Computed values

crystal, case, theory, remark, result
"Sb at the Cu(111)/Ta2N(0001) coincidence interface (trigonal Ta2N, Ta-terminated)", "one solute per 0.72 nm² of interface, lattice-matched at 13:9 surface cells with a 13.9° twist, mismatch strain of -1.2% and -1.2% taken up by Ta2N", DFT-PBEsol, "the same calculation in r2SCAN missed its lab check; an idealized interface, with no sites tried inside the Ta2N; the conductor would break within itself first", "Rice-Wang strengthening energy per solute atom (positive = strengthening, negative = embrittling), solute remaining on the Cu surface -1.50 eV"
Mo impurity at the coincidence-matched Rh(111)/bilayer-graphene heterointerface, "one solute per 0.81 nm² of interface, 13:16 surface-cell match, rotation angle 13.9°, graphene under -1.6% and -1.6% in-plane strain", RPBE+D4, "the same calculation in r2SCAN missed its lab check; an idealized interface, with no sites tried inside the graphene; its dispersion energy is unsure; its electronic state is unsure", "Rice-Wang strengthening energy per solute atom (positive = strengthening, negative = embrittling), solute remaining on the Rh surface 0.07 eV"
substitutional Nb at the Al site of the Σ5 (310)[001] symmetric tilt grain boundary in CsCl-type RhAl, solute coverage of one atom per 0.84 nm², DFT-r2SCAN, not checked against measurements, "change in Griffith work of interfacial separation per solute atom (Rice-Wang, negative if embrittling), solute at the energetically preferred site on either fracture surface 0.09 eV; change in work of separation per unit area (solute at its most stable site on either fracture surface) 0.02 J m⁻²; E_seg^FS (substitutional in bulk RhAl → lowest-energy site on either fracture surface, negative = bound) -1.04 eV"
Ar at the Σ11 (332)[1-10] symmetric tilt grain boundary in bcc Mo, solute coverage of one atom per 0.93 nm², DFT-PBEsol, only its sign in r2SCAN was checked against measurements, "change in Griffith work of interfacial separation per solute atom (Rice-Wang, negative if embrittling), solute at the energetically preferred site on either fracture surface -6.20 eV"
Mg_Si at the coincidence-site-lattice interface between Si-terminated CoSi2(111) and bilayer graphene, "one solute per 1.10 nm² of interface, 3:7 surface-cell match, rotation angle 10.9°, graphene under 0.1% and 0.1% in-plane strain", r²SCAN+rVV10, "the same calculation in r2SCAN missed its lab check; an idealized interface, with no sites tried inside the graphene", "Rice–Wang ΔW_sep per solute atom (solute on the graphene fracture surface, < 0 if embrittling) 2.90 eV; change in the work of separation per unit area with the solute on the graphene fracture surface 0.42 J m⁻²"
Mg-doped Σ7 (321)[-111] symmetric tilt grain boundary in fcc Ir, solute coverage of one atom per 0.83 nm², DFT-r2SCAN, only its sign was checked against measurements, "Δ(2γ_int) per solute atom in the Rice-Wang model, solute in the as-cleaved position (negative = embrittling) -0.21 eV; change in work of separation per unit area (solute left in its as-cleaved position) -0.04 J m⁻²"
solute Ru at the Mo(110)/bcc-Ta(110) CSL heterointerface, "area per solute 0.63 nm², surface cell ratio 9:8, relative rotation 19.5°, residual Ta strain 1.1% / 1.1%", RPBE, "the same calculation in r2SCAN missed its lab check; an idealized interface, with no sites tried inside the Ta; an atom of the conductor has entered the other material", "Rice-Wang strengthening energy per solute atom (positive = strengthening, negative = embrittling), solute remaining on the Mo surface -0.08 eV"
F at the (11-24)[1-100] symmetric tilt grain boundary in hcp Ru, one solute atom per 0.65 nm², RPBE, only its sign in r2SCAN was checked against measurements, "change in Griffith work of interfacial separation per solute atom (Rice-Wang, negative if embrittling), solute at the energetically preferred site on either fracture surface -3.90 eV"
Mg impurity at the coincidence interface of (110)-oriented Mo and (0001)-oriented Ti, "area per solute 1.05 nm², surface cell ratio 15:14, relative rotation 0.4°, residual Ti strain 1.4% / -0.6%", DFT-r2SCAN, "this method missed its lab check; an idealized interface, with no sites tried inside the Ti; the partner has distorted; a lower, rearranged form isn't counted; the host has moments that may be an artifact", "Rice-Wang strengthening energy per solute atom (positive = strengthening, negative = embrittling), solute remaining on the Mo surface -1.29 eV; segregation-induced change in ideal work of fracture per unit area, solute ending up on the Mo fracture surface -0.20 J m⁻²"
W at the Cu(111)/C-terminated 3C-SiC(-1-1-1) coincidence interface, "one solute per 0.72 nm² of interface, lattice-matched at 13:9 surface cells with a 13.9° twist, mismatch strain of -1.4% and -1.4% taken up by SiC", DFT-PBEsol, "the same calculation in r2SCAN missed its lab check; an idealized interface, with no sites tried inside the SiC; includes a transfer of charge that parted faces wouldn't have", "solute-induced change in the work of separation per solute atom in the Rice-Wang model, solute on the SiC side after fracture (negative = embrittling) -1.37 eV"
Ru_Co substitutional defect at the coincidence-site interface of B20-type CoSi(001) and Ti-terminated TiN(111), "one solute per 1.15 nm² of interface, lattice-matched at 6:15 surface cells with a 0° twist, mismatch strain of 1.5% and -2.4% taken up by TiN", DFT-PBEsol, "the same calculation in r2SCAN missed its lab check; an idealized interface, with no sites tried inside the TiN; the interface was relaxed in a higher electronic state; the conductor would break within itself first", "solute-induced change in the work of separation per solute atom in the Rice-Wang model, solute on the TiN side after fracture (negative = embrittling) 2.40 eV"
interstitial H at the metastable form of the coincidence interface of Si-terminated NiSi2(111) with N-terminated TiN(111), "one solute per 0.88 nm² of interface, lattice-matched at 7:12 surface cells with a 10.9° twist, mismatch strain of -2.8% and -2.8% taken up by TiN", DFT-r2SCAN, "this method missed its lab check; an idealized interface, with no sites tried inside the TiN; the clean interface may be only metastable; the fracture surfaces are metastable; the conductor would break within itself first", "solute-induced change in the work of separation per solute atom in the Rice-Wang model, solute on the NiSi2 side after fracture (negative = embrittling) -0.79 eV; areal change in work of separation caused by the solute (negative if embrittling), solute on the NiSi2 fracture surface -0.14 J m⁻²"
sigma-5 (210)[001] symmetric tilt grain boundary in fcc Al with Ni impurity, solute coverage of one atom per 0.89 nm², RPBE, only its sign in r2SCAN was checked against measurements; may depend on the cell's size, "change in Griffith work of interfacial separation per solute atom (Rice-Wang, negative if embrittling), solute at the energetically preferred site on either fracture surface 0.74 eV"
Ta substituting for Si at the tetragonal MoSi2(110)/Ti-terminated TiN(111) coincidence interface, "one solute per 0.71 nm² of interface, lattice-matched at 4:9 surface cells with a 0.1° twist, mismatch strain of 0.9% and 0.6% taken up by TiN", DFT-PBEsol, "the same calculation in r2SCAN missed its lab check; an idealized interface, with no sites tried inside the TiN; the conductor would break within itself first", "solute-induced change in the work of separation per solute atom in the Rice-Wang model, solute on the TiN side after fracture (negative = embrittling) 2.52 eV"
interfacial Zn in the Ir(111)/Ti-TiN(111) coincidence interface (Ti-terminated TiN), "one solute per 1.02 nm² of interface, lattice-matched at 16:13 surface cells with a 13.9° twist, mismatch strain of 0.8% and 0.8% taken up by TiN", DFT-r2SCAN, "this method missed its lab check; an idealized interface, with no sites tried inside the TiN; the conductor would break within itself first", "solute-induced change in the work of separation per solute atom in the Rice-Wang model, solute on the TiN side after fracture (negative = embrittling) 0.19 eV; areal change in work of separation caused by the solute (negative if embrittling), solute on the TiN fracture surface 0.03 J m⁻²"
interfacial Cr in the Rh(111)/Ti-TiN(111) coincidence interface (Ti-terminated TiN), "one solute per 1.00 nm² of interface, lattice-matched at 16:13 surface cells with a 13.9° twist, mismatch strain of -0.4% and -0.4% taken up by TiN", DFT-r2SCAN, "this method missed its lab check; an idealized interface, with no sites tried inside the TiN; the conductor would break within itself first", "solute-induced change in the work of separation per solute atom in the Rice-Wang model, solute on the TiN side after fracture (negative = embrittling) 1.14 eV; areal change in work of separation caused by the solute (negative if embrittling), solute on the TiN fracture surface 0.18 J m⁻²"
"NiAl (CsCl prototype), Σ3 (111)[1-10] symmetric tilt grain boundary, Ag on Ni site", solute coverage of one atom per 0.57 nm², RPBE, not checked against measurements; the fracture surfaces are metastable, "change in Griffith work of interfacial separation per solute atom (Rice-Wang, negative if embrittling), solute at the energetically preferred site on either fracture surface -1.53 eV"
Ta at the coincidence interface of Rh(111) with Ta-terminated WC-type TaN(0001), "one solute per 1.00 nm² of interface, lattice-matched at 16:13 surface cells with a 13.9° twist, mismatch strain of 1.5% and 1.5% taken up by TaN", RPBE, "the same calculation in r2SCAN missed its lab check; an idealized interface, with no sites tried inside the TaN; the conductor would break within itself first", "solute-induced change in the work of separation per solute atom in the Rice-Wang model, solute on the TaN side after fracture (negative = embrittling) 3.03 eV"
Ti substituting for Si at the Σ11 (113)[1-10] symmetric tilt grain boundary in fluorite NiSi2, one solute atom per 0.72 nm², RPBE, not checked against measurements; the cut leaves faces that lie above the crystal's plain ones, "Δ(2γ_int) per solute atom in the Rice-Wang model, solute in the as-cleaved position (negative = embrittling) 1.84 eV"
interstitial B at the metastable form of the coincidence interface of C54 TiSi2(001) with N-terminated TiN(111), "one solute atom per 1.38 nm², matched at 7:19 surface cells, rotated by 4.2°, TiN strained by -3.1% and -3.6%, with a the shortest axis and c the longest", DFT-r2SCAN, "this method missed its lab check; an idealized interface, with no sites tried inside the TiN; the clean interface may be only metastable; the fracture surfaces are metastable; may depend strongly on the coverage; the host has moments that may be an artifact; the conductor would break within itself first", "solute-induced change in the work of separation per solute atom in the Rice-Wang model, solute on the TiN side after fracture (negative = embrittling) -2.24 eV; areal change in work of separation caused by the solute (negative if embrittling), solute on the TiN fracture surface -0.26 J m⁻²"
Mn at the Mo(110)/β-Si3N4(0001) coincidence interface, "one solute per 1.05 nm² of interface, lattice-matched at 15:2 surface cells with a 19.5° twist, mismatch strain of 3.6% and 1.5% taken up by Si3N4", DFT-PBEsol, "the same calculation in r2SCAN missed its lab check; an idealized interface, with no sites tried inside the Si3N4; the fracture surfaces are metastable; the parted face has a broken bond, near which the guest sits; includes a transfer of charge that parted faces wouldn't have", "solute-induced change in the work of separation per solute atom in the Rice-Wang model, solute on the Si3N4 side after fracture (negative = embrittling) -1.29 eV"
fcc Cu Σ17(410)[001] STGB with a solute N atom, solute coverage of one atom per 0.79 nm², DFT-PBEsol, only its sign in r2SCAN was checked against measurements, "change in Griffith work of interfacial separation per solute atom (Rice-Wang, negative if embrittling), solute at the energetically preferred site on either fracture surface -0.51 eV"
interstitial carbon at the (221)[1-10] Σ9 symmetric tilt grain boundary of CsCl-type RuAl, solute coverage of one atom per 0.80 nm², RPBE, not checked against measurements; the fracture surfaces are metastable; the host has moments that may be an artifact, "change in Griffith work of interfacial separation per solute atom (Rice-Wang, negative if embrittling), solute at the energetically preferred site on either fracture surface -0.62 eV"
As-on-Si substitution at the coincidence heterointerface of Pnma NiSi(010) and bilayer graphene (BLG), "one solute per 1.13 nm² of interface, 4:21 surface-cell match, rotation angle 12.6°, graphene under 2.4% and 1% in-plane strain", r²SCAN+rVV10, "the same calculation in r2SCAN missed its lab check; an idealized interface, with no sites tried inside the graphene", "solute-induced change in the work of separation per solute atom in the Rice-Wang model, solute on the NiSi side after fracture (negative = embrittling) 0.00 eV; areal change in work of separation caused by the solute (negative if embrittling), solute on the NiSi fracture surface 0.00 J m⁻²"